Relaxed structures from a DFT study of S on Ir's site at the 1/2⟨110⟩ 60° dislocation in Ir (Fm-3m)

They can include metastable forms and reference structures, such as a clean host or a free molecule. Learned potentials proposed many of the starting structures, and made any amorphous part.

The defect in the dipole's cell (Ir629S), relaxed in PBEsol with the first 423 atoms held:
630
Lattice="41.2196 0 -0.6772 1.2199 26.5685 0.7014 0 0 8.1259" pbc="T T T"
Ir 34.02 0.874 -0.262
Ir 29.19 1.041 -0.292
Ir 24.336 1.26 -0.314
Ir 38.848 0.854 -0.192
Ir 35.643 3.057 -0.193
Ir 30.854 3.17 -0.224
Ir 26.027 3.374 -0.24
Ir 32.51 5.323 -0.163
Ir 27.737 5.492 -0.171
Ir 22.82 5.698 -0.175
Ir 40.429 3.069 -0.131
Ir 37.247 5.254 -0.142
Ir 24.94 7.872 -0.109
Ir 20.484 8.04 -0.073
Ir 26.536 10.019 -0.053
Ir 16.011 7.983 0.024
Ir 21.998 10.23 -0.01
Ir 23.564 12.403 0.025
Ir 17.475 10.246 0.074
Ir 19.005 12.484 0.07
Ir 15.953 14.682 0.139
Ir 20.551 14.695 0.09
Ir 22.118 16.889 0.12
Ir 12.946 10.178 0.213
Ir 14.444 12.432 0.158
Ir 11.351 14.57 0.23
Ir 23.715 19.074 0.159
Ir 25.382 21.24 0.206
Ir 11.497 7.925 0.259
Ir 9.859 12.287 0.304
Ir 27.056 23.379 0.269
Ir 28.732 25.497 0.338
Ir 23.893 25.694 0.313
Ir 8.376 9.992 0.387
Ir 5.27 12.09 0.448
Ir 6.76 14.384 0.36
Ir 2.274 7.549 0.544
Ir 6.922 7.704 0.468
Ir 3.773 9.811 0.503
Ir 2.463 0.949 0.604
Ir 3.997 3.19 0.607
Ir 0.762 5.301 0.563
Ir 5.506 5.436 0.586
Ir 7.292 1.122 0.678
Ir 8.803 3.365 0.669
Ir 10.305 5.602 0.677
Ir 12.145 1.304 0.775
Ir 17.028 1.386 0.948
Ir 13.699 3.519 0.879
Ir 21.9 1.357 1.022
Ir 18.641 3.585 1.041
Ir 36.431 0.846 1.119
Ir 31.609 0.943 1.074
Ir 26.766 1.15 1.052
Ir 33.252 3.097 1.143
Ir 28.447 3.265 1.122
Ir 23.597 3.489 1.104
Ir 15.245 5.711 1.092
Ir 38.034 3.048 1.187
Ir 34.88 5.274 1.2
Ir 39.614 5.263 1.228
Ir 30.131 5.398 1.186
Ir 25.317 5.599 1.183
Ir 20.22 5.746 1.175
Ir 27.206 7.746 1.238
Ir 18.258 8.008 1.315
Ir 22.705 7.995 1.259
Ir 24.265 10.141 1.319
Ir 2.131 25.277 1.271
Ir 19.733 10.259 1.379
Ir 21.284 12.469 1.398
Ir 22.851 14.649 1.43
Ir 5.482 23.209 1.39
Ir 6.988 25.452 1.382
Ir 13.752 7.978 1.495
Ir 15.216 10.219 1.49
Ir 16.726 12.467 1.462
Ir 13.652 14.636 1.533
Ir 18.251 14.704 1.465
Ir 24.428 16.827 1.468
Ir 15.171 16.891 1.512
Ir 19.802 16.921 1.481
Ir 12.038 19.034 1.535
Ir 16.707 19.131 1.51
Ir 21.382 19.122 1.511
Ir 8.789 21.141 1.481
Ir 13.537 21.285 1.504
Ir 18.272 21.353 1.531
Ir 10.291 23.387 1.456
Ir 15.081 23.522 1.514
Ir 11.82 25.629 1.454
Ir 12.154 12.372 1.579
Ir 9.054 14.484 1.645
Ir 10.546 16.768 1.584
Ir 7.398 18.868 1.626
Ir 23.007 21.306 1.554
Ir 24.653 23.467 1.613
Ir 19.867 23.557 1.579
Ir 16.652 25.742 1.564
Ir 21.483 25.749 1.647
Ir 9.222 7.81 1.74
Ir 10.664 10.097 1.656
Ir 7.565 12.187 1.735
Ir 5.95 16.577 1.71
Ir 26.309 25.604 1.682
Ir 6.079 9.893 1.807
Ir 0.049 0.886 1.904
Ir 1.602 3.119 1.934
Ir 3.131 5.362 1.928
Ir 4.603 7.618 1.871
Ir 4.875 1.031 1.997
Ir 6.399 3.274 1.99
Ir 7.892 5.521 1.958
Ir 9.719 1.218 2.072
Ir 11.224 3.461 2.081
Ir 14.583 1.353 2.225
Ir 19.468 1.397 2.347
Ir 16.165 3.555 2.34
Ir 12.782 5.647 2.277
Ir 34.02 0.874 2.447
Ir 29.19 1.041 2.416
Ir 24.336 1.26 2.395
Ir 21.138 3.581 2.435
Ir 38.848 0.854 2.517
Ir 35.643 3.057 2.515
Ir 30.854 3.17 2.485
Ir 26.027 3.374 2.469
Ir 32.51 5.323 2.546
Ir 27.737 5.492 2.538
Ir 17.706 5.741 2.507
Ir 22.82 5.698 2.534
Ir 40.429 3.069 2.577
Ir 37.247 5.254 2.567
Ir 24.94 7.872 2.6
Ir 20.484 8.04 2.636
Ir 16.011 7.983 2.732
Ir 26.536 10.019 2.656
Ir 21.998 10.23 2.698
Ir 23.564 12.403 2.733
Ir 3.046 23.114 2.665
Ir 4.559 25.355 2.693
Ir 17.475 10.246 2.783
Ir 19.005 12.484 2.778
Ir 15.953 14.682 2.848
Ir 20.551 14.695 2.799
Ir 17.486 16.921 2.847
Ir 22.118 16.889 2.828
Ir 6.395 21.055 2.807
Ir 11.166 21.22 2.848
Ir 7.888 23.301 2.78
Ir 12.688 23.464 2.837
Ir 9.407 25.544 2.772
Ir 12.946 10.178 2.922
Ir 14.444 12.432 2.867
Ir 11.351 14.57 2.938
Ir 12.857 16.839 2.896
Ir 9.711 18.96 2.923
Ir 14.371 19.093 2.871
Ir 19.045 19.142 2.863
Ir 23.715 19.074 2.867
Ir 25.382 21.24 2.915
Ir 15.905 21.333 2.87
Ir 20.639 21.343 2.898
Ir 17.475 23.554 2.904
Ir 14.233 25.7 2.857
Ir 11.497 7.925 2.968
Ir 9.859 12.287 3.013
Ir 8.244 16.68 2.993
Ir 27.056 23.379 2.977
Ir 22.258 23.529 2.953
Ir 28.732 25.497 3.046
Ir 23.893 25.694 3.022
Ir 19.07 25.762 2.969
Ir 8.376 9.992 3.096
Ir 6.76 14.384 3.069
Ir 5.106 18.754 3.079
Ir 6.922 7.704 3.177
Ir 3.773 9.811 3.212
Ir 5.27 12.09 3.156
Ir 2.463 0.949 3.312
Ir 3.997 3.19 3.316
Ir 0.762 5.301 3.272
Ir 5.506 5.436 3.295
Ir 2.274 7.549 3.253
Ir 7.292 1.122 3.386
Ir 8.803 3.365 3.377
Ir 10.305 5.602 3.386
Ir 12.145 1.304 3.484
Ir 13.699 3.519 3.587
Ir 17.028 1.386 3.657
Ir 21.9 1.357 3.731
Ir 18.641 3.585 3.749
Ir 36.431 0.846 3.828
Ir 31.609 0.943 3.783
Ir 26.766 1.15 3.761
Ir 28.447 3.265 3.831
Ir 23.597 3.489 3.813
Ir 15.245 5.711 3.801
Ir 38.034 3.048 3.895
Ir 33.252 3.097 3.852
Ir 34.88 5.274 3.908
Ir 39.614 5.263 3.937
Ir 30.131 5.398 3.894
Ir 25.317 5.599 3.892
Ir 20.22 5.746 3.883
Ir 27.206 7.746 3.947
Ir 18.258 8.008 4.023
Ir 22.705 7.995 3.968
Ir 24.265 10.141 4.028
Ir 2.131 25.277 3.98
Ir 19.733 10.259 4.088
Ir 21.284 12.469 4.106
Ir 22.851 14.649 4.139
Ir 5.482 23.209 4.098
Ir 6.988 25.452 4.091
Ir 13.752 7.978 4.203
Ir 15.216 10.219 4.199
Ir 16.726 12.467 4.17
Ir 13.652 14.636 4.241
Ir 18.251 14.704 4.174
Ir 24.428 16.827 4.177
Ir 15.171 16.891 4.221
Ir 19.802 16.921 4.19
Ir 12.038 19.034 4.244
Ir 16.707 19.132 4.218
Ir 21.382 19.122 4.219
Ir 8.789 21.141 4.19
Ir 13.537 21.285 4.213
Ir 18.272 21.353 4.239
Ir 10.291 23.387 4.164
Ir 15.081 23.522 4.222
Ir 11.82 25.629 4.163
Ir 12.154 12.372 4.288
Ir 10.546 16.768 4.292
Ir 7.398 18.868 4.335
Ir 23.007 21.306 4.263
Ir 24.653 23.467 4.322
Ir 19.867 23.557 4.287
Ir 16.652 25.742 4.273
Ir 9.222 7.81 4.449
Ir 10.664 10.097 4.365
Ir 7.565 12.187 4.444
Ir 9.054 14.484 4.353
Ir 5.95 16.577 4.419
Ir 26.309 25.604 4.39
Ir 21.483 25.749 4.355
Ir 6.079 9.893 4.516
Ir 0.049 0.886 4.613
Ir 1.602 3.119 4.642
Ir 3.131 5.362 4.637
Ir 4.603 7.618 4.579
Ir 4.875 1.031 4.705
Ir 6.399 3.274 4.699
Ir 7.892 5.521 4.667
Ir 9.719 1.218 4.78
Ir 11.224 3.461 4.79
Ir 14.583 1.353 4.933
Ir 16.165 3.555 5.048
Ir 12.782 5.647 4.985
Ir 29.19 1.041 5.125
Ir 24.336 1.26 5.103
Ir 19.468 1.397 5.056
Ir 21.138 3.581 5.144
Ir 34.02 0.874 5.156
Ir 38.848 0.854 5.226
Ir 35.643 3.057 5.224
Ir 30.854 3.17 5.194
Ir 26.027 3.374 5.178
Ir 27.737 5.492 5.246
Ir 17.706 5.741 5.216
Ir 22.82 5.698 5.243
Ir 40.429 3.069 5.286
Ir 32.51 5.323 5.254
Ir 37.247 5.254 5.275
Ir 24.94 7.872 5.308
Ir 20.484 8.04 5.344
Ir 16.011 7.983 5.441
Ir 26.536 10.019 5.365
Ir 21.998 10.23 5.407
Ir 23.564 12.403 5.442
Ir 3.046 23.114 5.374
Ir 4.559 25.355 5.402
Ir 17.475 10.246 5.492
Ir 19.005 12.484 5.487
Ir 20.551 14.695 5.508
Ir 22.118 16.889 5.537
Ir 6.395 21.055 5.516
Ir 7.888 23.301 5.489
Ir 12.688 23.464 5.546
Ir 9.407 25.544 5.481
Ir 12.946 10.178 5.63
Ir 14.444 12.432 5.576
Ir 11.351 14.57 5.647
Ir 15.953 14.682 5.556
Ir 12.857 16.839 5.605
Ir 17.486 16.921 5.556
Ir 9.711 18.96 5.631
Ir 14.371 19.093 5.58
Ir 19.045 19.142 5.572
Ir 23.715 19.074 5.576
Ir 11.166 21.22 5.557
Ir 25.382 21.24 5.623
Ir 15.905 21.333 5.579
Ir 20.639 21.343 5.607
Ir 17.475 23.554 5.613
Ir 14.233 25.7 5.565
Ir 11.497 7.925 5.676
Ir 9.859 12.287 5.722
Ir 8.244 16.68 5.702
Ir 27.056 23.379 5.686
Ir 22.258 23.529 5.662
Ir 23.893 25.694 5.73
Ir 19.07 25.762 5.678
Ir 8.376 9.992 5.804
Ir 6.76 14.384 5.778
Ir 5.106 18.754 5.788
Ir 28.732 25.497 5.755
Ir 6.922 7.704 5.885
Ir 3.773 9.811 5.921
Ir 5.27 12.09 5.865
Ir 2.463 0.949 6.021
Ir 3.997 3.19 6.024
Ir 0.762 5.301 5.981
Ir 5.506 5.436 6.003
Ir 2.274 7.549 5.961
Ir 7.292 1.122 6.095
Ir 8.803 3.365 6.086
Ir 10.305 5.602 6.094
Ir 12.145 1.304 6.192
Ir 13.699 3.519 6.296
Ir 17.028 1.386 6.366
Ir 21.9 1.357 6.439
Ir 36.431 0.846 6.537
Ir 31.609 0.943 6.492
Ir 26.766 1.15 6.47
Ir 28.447 3.265 6.539
Ir 23.597 3.489 6.521
Ir 18.641 3.585 6.458
Ir 15.245 5.711 6.509
Ir 38.034 3.048 6.604
Ir 33.252 3.097 6.561
Ir 34.88 5.274 6.617
Ir 39.614 5.263 6.645
Ir 30.131 5.398 6.603
Ir 25.317 5.599 6.6
Ir 20.22 5.746 6.592
Ir 27.206 7.746 6.655
Ir 18.258 8.008 6.732
Ir 22.705 7.995 6.677
Ir 24.265 10.141 6.737
Ir 2.131 25.277 6.689
Ir 19.733 10.259 6.796
Ir 21.284 12.469 6.815
Ir 22.851 14.649 6.848
Ir 5.482 23.209 6.807
Ir 6.988 25.452 6.799
Ir 13.752 7.978 6.912
Ir 15.216 10.219 6.908
Ir 16.726 12.467 6.879
Ir 18.251 14.704 6.882
Ir 24.428 16.827 6.886
Ir 15.171 16.891 6.929
Ir 19.802 16.921 6.899
Ir 16.707 19.132 6.927
Ir 21.382 19.122 6.928
Ir 8.789 21.141 6.899
Ir 13.537 21.285 6.922
Ir 18.272 21.353 6.948
Ir 10.291 23.387 6.873
Ir 15.081 23.522 6.931
Ir 11.82 25.629 6.871
Ir 12.154 12.372 6.997
Ir 13.652 14.636 6.95
Ir 10.546 16.768 7.001
Ir 7.398 18.868 7.043
Ir 12.038 19.034 6.952
Ir 23.007 21.306 6.971
Ir 24.653 23.467 7.03
Ir 19.867 23.557 6.996
Ir 16.652 25.742 6.982
Ir 10.664 10.097 7.074
Ir 9.054 14.484 7.062
Ir 5.95 16.577 7.128
Ir 26.309 25.604 7.099
Ir 21.483 25.749 7.064
Ir 9.222 7.81 7.158
Ir 6.079 9.893 7.224
Ir 7.565 12.187 7.153
Ir 0.049 0.886 7.322
Ir 3.131 5.362 7.346
Ir 4.603 7.618 7.288
Ir 4.875 1.031 7.414
Ir 1.602 3.119 7.351
Ir 6.399 3.274 7.407
Ir 7.892 5.521 7.376
Ir 9.719 1.218 7.489
Ir 11.224 3.461 7.498
Ir 14.583 1.353 7.642
Ir 12.782 5.647 7.694
Ir 19.468 1.397 7.765
Ir 16.165 3.555 7.757
Ir 21.138 3.581 7.852
Ir 17.706 5.741 7.925
Ir 3.046 23.114 8.083
Ir 4.559 25.355 8.11
Ir 6.395 21.055 8.225
Ir 7.888 23.301 8.198
Ir 9.407 25.544 8.19
Ir 12.857 16.839 8.313
Ir 17.486 16.921 8.265
Ir 9.711 18.96 8.34
Ir 14.371 19.093 8.289
Ir 19.045 19.142 8.28
Ir 11.166 21.22 8.266
Ir 15.905 21.333 8.287
Ir 20.639 21.343 8.316
Ir 12.688 23.464 8.254
Ir 17.475 23.554 8.321
Ir 14.233 25.7 8.274
Ir 8.244 16.68 8.411
Ir 22.258 23.529 8.371
Ir 19.07 25.762 8.387
Ir 5.106 18.754 8.497
Ir 34.147 7.498 -0.118
Ir 38.822 7.466 -0.115
Ir 29.502 7.642 -0.119
Ir 35.734 9.691 -0.087
Ir 40.367 9.702 -0.112
Ir 31.115 9.811 -0.073
Ir 37.292 11.896 -0.065
Ir 38.816 14.147 -0.07
Ir 40.331 16.381 -0.078
Ir 41.803 18.626 -0.059
Ir 32.689 11.972 -0.033
Ir 28.118 12.182 -0.006
Ir 34.262 14.147 -0.016
Ir 29.709 14.35 0.036
Ir 25.146 14.571 0.065
Ir 31.29 16.507 0.087
Ir 26.728 16.741 0.11
Ir 32.877 18.64 0.129
Ir 37.296 18.66 0.092
Ir 28.342 18.903 0.161
Ir 35.254 20.874 0.219
Ir 30.179 21.048 0.213
Ir 40.244 20.884 0.27
Ir 36.84 23.026 0.34
Ir 31.899 23.158 0.288
Ir 3.662 16.478 0.445
Ir 38.468 25.217 0.427
Ir 33.595 25.281 0.368
Ir 0.67 11.953 0.55
Ir 2.17 14.212 0.514
S 35.736 16.107 0.472
Ir 41.783 23.076 0.466
Ir 36.483 7.467 1.239
Ir 41.16 7.496 1.234
Ir 31.817 7.556 1.234
Ir 41.098 14.163 1.248
Ir 33.42 9.733 1.276
Ir 38.052 9.677 1.257
Ir 28.818 9.904 1.289
Ir 34.991 11.912 1.309
Ir 39.589 11.916 1.259
Ir 30.401 12.073 1.335
Ir 36.549 14.099 1.319
Ir 38.049 16.39 1.28
Ir 3.972 20.985 1.344
Ir 25.841 12.3 1.363
Ir 31.981 14.233 1.377
Ir 27.431 14.465 1.407
Ir 33.555 16.412 1.405
Ir 39.546 18.619 1.391
Ir 29.014 16.631 1.454
Ir 35.068 18.639 1.506
Ir 30.623 18.784 1.507
Ir 26.037 19.001 1.515
Ir 32.637 20.933 1.567
Ir 37.783 20.878 1.595
Ir 27.768 21.151 1.567
Ir 29.472 23.273 1.632
Ir 39.325 23.047 1.742
Ir 34.341 23.051 1.662
Ir 36.028 25.22 1.745
Ir 31.16 25.386 1.705
Ir 4.465 14.287 1.793
Ir 40.912 25.244 1.847
Ir 1.462 9.748 1.894
Ir 2.971 12.012 1.859
Ir 1.382 16.412 1.884
Ir 2.837 18.654 1.851
Ir 1.476 20.937 2.422
Ir 34.147 7.497 2.59
Ir 38.823 7.466 2.593
Ir 29.501 7.64 2.589
Ir 35.734 9.687 2.623
Ir 40.366 9.701 2.596
Ir 31.113 9.808 2.636
Ir 37.295 11.882 2.645
Ir 38.817 14.135 2.646
Ir 40.325 16.378 2.622
Ir 41.801 18.63 2.648
Ir 32.693 11.98 2.676
Ir 28.117 12.181 2.702
Ir 34.26 14.15 2.719
Ir 29.709 14.348 2.746
Ir 25.146 14.571 2.774
Ir 35.814 16.369 2.779
Ir 31.282 16.508 2.799
Ir 26.729 16.741 2.819
Ir 37.306 18.587 2.776
Ir 32.852 18.642 2.862
Ir 28.342 18.902 2.869
Ir 30.181 21.048 2.921
Ir 35.249 20.897 2.952
Ir 40.239 20.882 2.982
Ir 31.9 23.158 2.996
Ir 36.848 23.028 3.054
Ir 38.467 25.218 3.137
Ir 33.595 25.281 3.075
Ir 2.171 14.213 3.221
Ir 3.661 16.477 3.153
Ir 41.78 23.074 3.175
Ir 0.67 11.952 3.257
Ir 36.484 7.466 3.946
Ir 41.16 7.497 3.943
Ir 31.818 7.557 3.943
Ir 33.42 9.735 3.985
Ir 38.052 9.678 3.972
Ir 28.818 9.905 3.998
Ir 34.993 11.922 4.015
Ir 39.592 11.917 3.965
Ir 30.401 12.073 4.044
Ir 41.101 14.157 3.952
Ir 38.076 16.359 4.048
Ir 25.841 12.3 4.072
Ir 36.548 14.119 4.051
Ir 31.986 14.241 4.085
Ir 27.431 14.468 4.114
Ir 33.553 16.41 4.139
Ir 39.543 18.617 4.103
Ir 3.973 20.984 4.054
Ir 29.025 16.631 4.17
Ir 35.087 18.581 4.196
Ir 30.616 18.787 4.22
Ir 26.038 19.001 4.224
Ir 32.652 20.942 4.272
Ir 37.771 20.855 4.294
Ir 27.772 21.152 4.274
Ir 29.472 23.274 4.341
Ir 34.357 23.048 4.372
Ir 31.16 25.386 4.412
Ir 4.464 14.287 4.502
Ir 39.317 23.042 4.451
Ir 36.027 25.222 4.454
Ir 1.461 9.748 4.603
Ir 2.971 12.012 4.567
Ir 1.364 16.411 4.594
Ir 2.837 18.651 4.557
Ir 40.908 25.241 4.555
Ir 1.48 20.936 5.13
Ir 34.148 7.498 5.298
Ir 38.822 7.468 5.3
Ir 29.502 7.641 5.297
Ir 35.733 9.687 5.332
Ir 40.368 9.703 5.305
Ir 31.113 9.809 5.344
Ir 37.298 11.882 5.341
Ir 40.341 16.377 5.332
Ir 32.694 11.983 5.386
Ir 28.118 12.183 5.411
Ir 38.828 14.133 5.351
Ir 34.271 14.172 5.423
Ir 41.801 18.63 5.361
Ir 29.708 14.349 5.457
Ir 25.145 14.571 5.482
Ir 35.825 16.357 5.477
Ir 31.286 16.51 5.506
Ir 26.729 16.74 5.524
Ir 37.301 18.573 5.528
Ir 32.867 18.656 5.564
Ir 28.339 18.903 5.579
Ir 30.179 21.048 5.63
Ir 35.188 20.868 5.66
Ir 40.241 20.883 5.689
Ir 31.899 23.16 5.704
Ir 36.82 23.013 5.755
Ir 38.458 25.212 5.845
Ir 33.595 25.283 5.785
Ir 2.17 14.211 5.93
Ir 3.658 16.476 5.857
Ir 41.783 23.074 5.883
Ir 0.67 11.953 5.968
Ir 36.484 7.466 6.656
Ir 41.159 7.496 6.652
Ir 31.817 7.556 6.651
Ir 33.421 9.733 6.691
Ir 38.052 9.678 6.679
Ir 28.818 9.904 6.707
Ir 34.992 11.922 6.724
Ir 39.59 11.914 6.679
Ir 36.562 14.095 6.705
Ir 41.102 14.161 6.668
Ir 38.078 16.352 6.729
Ir 30.399 12.073 6.751
Ir 25.841 12.299 6.78
Ir 31.988 14.236 6.796
Ir 27.43 14.466 6.825
Ir 33.565 16.411 6.82
Ir 39.545 18.617 6.815
Ir 3.974 20.985 6.762
Ir 29.012 16.633 6.876
Ir 35.111 18.544 6.916
Ir 30.62 18.784 6.926
Ir 26.036 19.001 6.933
Ir 32.641 20.94 6.988
Ir 37.785 20.884 6.989
Ir 27.771 21.152 6.983
Ir 29.473 23.274 7.049
Ir 34.338 23.052 7.085
Ir 31.16 25.386 7.121
Ir 4.464 14.288 7.21
Ir 39.329 23.049 7.161
Ir 36.026 25.219 7.163
Ir 1.461 9.747 7.311
Ir 2.971 12.012 7.275
Ir 1.383 16.412 7.304
Ir 2.838 18.653 7.265
Ir 40.912 25.244 7.263
Ir 1.482 20.935 7.84
